First-principles data

With DFT (PBE), we obtain for the (11-20) surface of MoP (P-6m2) (9.7 Å film) a density of states within about 0.2 eV of the Fermi level of 0.910 states/eV per atom. Calculations on a two-dimensional (2D) nanosheet of LaZrBr2 (R3m) (2 layers) with vdW-DF-C09 yield a density of states within about 0.2 eV of the Fermi level of 1.138 states/eV per atom. Calculations on a (110)-oriented surface of CsCl-type MgAu (11.5 Å film) with DFT (LDA) yield a density of states within about 0.2 eV of the Fermi level of 0.334 states/eV per atom. Calculations on a (100)-oriented surface of HfTiN (Pmn21) (6.2 Å film) with AM05 yield a density of states within about 0.2 eV of the Fermi level of 0.923 states/eV per atom. Calculations on the (111) surface of L12 MgAg3 (Pm-3m) (4.7 Å film) with DFT (r2SCAN) yield a density of states within about 0.2 eV of the Fermi level of 0.333 states/eV per atom. Calculations on WGeSi (Cmcm) with DFT (PBE) yield a density of states within about 0.2 eV of the Fermi level of 0.169 states/eV per atom. Calculations on a thin (10-11)-oriented layer of In (about 12 Å thick, with Sn for the outermost In) with PBE+rVV10L yield a density of states within about 0.2 eV of the Fermi level of 0.470 states/eV per atom. Calculations on the (10-10) surface of La2Pd4CdPb (P-3m1) (8.1 Å film) with revPBE yield a density of states within about 0.2 eV of the Fermi level of 0.668 states/eV per atom. Calculations on PtCdPb (F-43m) with DFT (PBE) yield a density of states within about 0.2 eV of the Fermi level of 0.377 states/eV per atom and a mean Fermi velocity of 9.589 10⁵ m/s. With DFT (PBEsol), we obtain for a (10-10)-oriented surface of CoAg (P63/mmc) (4.6 Å film) a density of states within about 0.2 eV of the Fermi level of 1.267 states/eV per atom, a spin polarisation near the Fermi level of -73.86 % and a largest spin moment on one atom of 1.726 μB. Calculations on a (001)-oriented surface of Pd4Se (P-421c) (8.5 Å film) with DFT (r2SCAN) yield a density of states within about 0.2 eV of the Fermi level of 0.658 states/eV per atom. Calculations on a (11-20)-oriented surface of BaSi2 (P6/mmm) (4.1 Å film) with DFT (PBEsol) yield a density of states within about 0.2 eV of the Fermi level of 0.389 states/eV per atom. Calculations on the (001) surface of B20 MnSi (P213) (8.9 Å film) with DFT (PBE) yield a density of states within about 0.2 eV of the Fermi level of 0.538 states/eV per atom, a spin polarisation near the Fermi level of -41.75 % and a largest spin moment on one atom of 2.720 μB. With DFT (PBE), we obtain for the (001) surface of Ga (Cmce) (7.0 Å film) a density of states within about 0.2 eV of the Fermi level of 0.406 states/eV per atom. Calculations on a two-dimensional (2D) nanosheet of ordered Zr0.5Ti0.5Se2 (P2/m) (1 layer) with DFT (PBE) (remark: doubtful) yield a density of states within about 0.2 eV of the Fermi level of 0.169 states/eV per atom. With DFT (PBEsol), we obtain for a (100)-oriented surface of Si5C (Imm2) (5.3 Å film) a density of states within about 0.2 eV of the Fermi level of 0.548 states/eV per atom.